At the HSE06 on r²SCAN geometries level, the recoil ejection of Cu from the surface of bare Cu2O(111) (kick along the outward normal to the Cu atom, which has 1 Cu-O bond to the surface and lies 1.23 Å below the highest atom, 1.24 nm² cell at 0 K) (remark: not checked against measurements) shows an energy to remove a neutral Cu atom to infinity without relaxation of 3.52 eV.
According to PBE0-D3(BJ)/SMD//B3LYP-D4, anionic HF2⁻ etching of the In-O bond of the In(OH)2(H2O)-OZn(OH)(H2O)2 cluster (model of an In, Ga, Zn or Sn oxide, e.g. IGZO or ITO) in water (3 additional explicit water molecules, 1 M etchant, pathway in which the metal first binds the incoming group) (remark: this method missed its lab check; includes the metal's uptake of water; the metal may hold too few waters; forms with a further bridge, which can be much lower, were left out) has a Gibbs free energy of the reactant complex relative to the separated reactants at 25 °C of -12.4 kJ/mol and a free energy of the third transition state (2 hydrogen transfers) relative to the isolated reactants at 25 °C of -16.9 kJ/mol.
According to LAK on r²SCAN geometries, an In atom (bonded to 6 O at 2.13 to 2.46 Å) in amorphous indium gallium oxide with an atomic In:Ga ratio of 2:1 (quenched structure 7, no defects) (remark: such values missed their lab check, which had only other elements; a learned potential made the glass) has a C_Q(¹¹⁵In) of 174 MHz.
At the DFT-HSE06 level, a Si dangling bond with three N back-bonds plus an added F atom near the interface between Si3N4 and the polar faces of GaN (1.0 Å into amorphous Si3N4 from interface 2 (N face, (000-1), of GaN)) (remark: one site in one model) shows a M_tot (spin) for charge state +1 of 1 μ_B, a F–Si bond length, the shortest bond of the F atom, in charge state +1 of 1.601 angstrom, an IAO charge on the fluorine atom (q = +1) of -0.53 e and a largest atomic Hirshfeld spin population, on N, charge state +1 of 0.61 μ_B.
According to DFT-r2SCAN, Ni2Al3(11-20) surface (P-3m1, trigonal) (Ni2Al3-type, 16.0 Å slab (1×1 relaxation cell), mixed Ni/Al termination on each face, interplanar spacing at the cut 2.00 Å, Al at 2.05 Å depth from the outermost atom) has an outward displacement from the ideal bulk position of -0.01 angstrom, an in-plane shift Δr∥ from the bulk lattice site of 0.00 angstrom, a Bader charge of 1.86 e and a nearest Al–Ni separation of 2.357 angstrom.
At the HSE06 on r²SCAN geometries level, Cd-site Sn at the 30° Te-core Shockley partial in CdTe (F-43m, cubic) (b = (1/6)⟨112⟩, line along ⟨110⟩, gliding on (111), most stable core structure found, 18.5 Å of dislocation line per defect) (remark: the same calculation in r2SCAN missed its lab check in Si; includes the potential of a charged line, which depends on the cell) shows an Eb to the dislocation (Eb > 0 attractive), EF − E_VBM = 0.82 eV of 0.94 eV and an Eb to the dislocation (Eb > 0 attractive), EF − E_VBM = 1.46 eV of 0.42 eV.
According to harmonic transition-state theory on optB88-vdW//rev-vdW-DF2, the I-transfer step from adsorbed CH2CH2I to the Ru(0001) surface, CH2CH2I* → C2H4* + I* (remark: the same calculation in rev-vdW-DF2 missed its lab check on barriers; no saddle, as the path falls straight to the products; a reactant or product has no intact minimum) has a log10 of the reverse rate constant in s⁻¹ at 300 °C, per site at unit coverages of -5.7.
According to ωB97M-V//r²SCAN+rVV10, the ligand transfer F* + SiCl(CH3)3 → Cl* + SiF(CH3)3, which hands Cl to a top Al atom (originally bonded to 6 F) on α-AlF3(01-12) at its sixfold site (1.92 nm² cell) (remark: not checked against measurements; the product has a lower form) has a ΔE (separated reactants → separated products) of 0.69 eV and an E_des of the gaseous product of 1.50 eV.